Simulation summary

Q: What does DFT (r2SCAN) give for the polar Pca2₁ phase of Hf₀.₅Zr₀.₅O₂ with 6.25 cat.% Al and 6.25 cat.% Ta (polar-phase (001) in-plane lattice, ε∥ = +2%, this phase in its lowest-energy epitaxial orientation, single quasirandom Hf₁₄Zr₁₄Al₂Ta₂O₆₄ supercell) (remark: not checked against measurements)?
A: The energy relative to the monoclinic film is 64.8 meV per formula unit.